Cd3BeS2Te2 in Fmm2, No. 42 was studied in PET-OMAD-S (machine-learned potential), where its bulk modulus B equals 53 GPa.

Within DFT-PBEsol, Ba2TeO in P4/mmm, No. 123 is found to have a bulk modulus B of 40 GPa.